Calculated properties

Compound; Space group; System; Method; Calculated smallest direct gap [eV]
ordered Cs₀.₅Rb₀.₅MgSb; P4mm, No. 99; -; HSE06; 1.562
Rb₂PdF₂Br₂; Pmm2, No. 25; on the lattice of Rb2PdF2Cl2; HSE06; 2.652